compound  system  method  remark  O–Si bond length [Å]  oxygen–molybdenum bond distance to the adsorbate [Å]
(101)-oriented α-cristobalite SiO2 with a single-silanol surface concentration of 4.9 × 10¹⁴ cm⁻²  surface O atom (bonded to Si, and to Mo of the adsorbate; 0.3 Å below the adsorbate-free surface's top heavy atom) beside the adsorbed product of the step O-MoCl2(OH)2* + H2O → O-MoCl(OH)3* + HCl (earlier: MoCl5 binds at O-H and loses Cl as HCl, then H2O replaces the grafted group's Cl with OH, releasing HCl (twice)), coverage 0.61 × 10¹⁴ cm⁻²  r²SCAN+rVV10  the product may have lower forms  1.60  1.96